DFT results

| compound | symmetry | case | functional | remark | result |
|---|---|---|---|---|---|
| NiSi₂ | Fm-3m | Taᵢ diffusion | PBEsol on r²SCAN geometries | not checked against measurements; a lower path may be missing | migration barrier (in all three dimensions) 5.12 eV; solution energy at the highest saddle (against bulk Ta) 5.49 eV |
| adatom of silicon on the Si-terminated (112) facet of the C11b phase of WSi₂ | - | top atoms shifted to the lowest form found in the cut's own cell | GGA-PBEsol | the same calculation in r2SCAN missed its lab check on pure metals' adatoms; this form of the face wouldn't be stable in equilibrium | migration barrier (along [11-1]) 0.91 eV; migration barrier (across [11-1]) 0.59 eV |